Within r²SCAN, Ta5B3 (space group I4/mmm) is found to have a magnetization M of 0.0 μB/atom.

Mn$_3$Cu$_2$Te$_4$ (space group I$\bar{4}$2m) was studied in r2SCANh, where its calculated electronic band gap equals 2.0 eV.